First-principles data

When the nearest metal to an H on metal at an O vacancy holding one H (charge +1) in a-In-Zn-O (cation ratio In:Zn = 1:2) is calculated with HSE06 ΔSCF on r2SCAN geometries (remark: not checked against measurements; a learned potential made the glass; without the cell's charged background, about 0.2 eV higher per unit of positive charge; some sites include a lasting rearrangement of the glass), the Zn 2p core-level shift (CLS) averaged over 18 Zn sites and referenced to the mean Zn binding energy in the defect-free film is 0.36 eV, the minimum Zn 2p core-level shift (CLS) across 18 Zn sites, referenced to the mean Zn binding energy in the defect-free film is -0.04 eV and the Zn 2p BE shift vs. the defect-free film's Zn mean (highest of 18 sites occupied by Zn) is 0.73 eV.
When a Zn atom (neighbours O at 1.91, 1.96 and 2.17 Å; H at 1.59 Å; nearest metal In at 2.96 Å; 1.59 Å from the defect) at two interstitial H from a split H2 (charge 0; as one H on metal and a hydroxyl; the metals nearest to either H are Zn at 1.6 Å, Ga at 2.4 Å, Zn at 2.5 Å, Ga at 2.6 Å and Zn at 2.7 Å) in InGaZnO4 (amorphous, low density, 5.53 g/cm³) is calculated with HSE06 ΔSCF on r2SCAN geometries (remark: not checked against measurements; a learned potential made the glass), the core-electron binding energy shift ΔCEBE of Zn 2p from the Zn mean in the defect-free film is -0.36 eV.